Calculated properties

Task: estimate the r2SCAN meta-GGA result for rhombohedral NbSc₆O₁₂ (R3̄, No. 148).
Answer: resistivity times mean free path along worst axis 68.8 ×10⁻¹⁶ Ω m² and spin polarisation of current -98 %